Calculated properties

crystal, system, functional, remark, "mean ICOHP per Cl–Ru bond, added Cl with 1 Ru neighbours [eV]", mean chlorine–ruthenium bond order (ICOBI) for added chlorine bound to 1 Ru
Ru(0001) precovered with 1/4 ML O in hcp hollow sites (2×2) after adsorption of 15.9 Cl atoms per nm², 1.01 nm^2 surface supercell, r2SCAN+rVV10, "a rebuilt layer, which a real surface needn't reach; from a provisional projection", -3.89, 0.73